Simulation summary

1. Eu₂PO₃N [P2₁/m]: r²SCAN+rVV10 average volume per atom 14 Å3/atom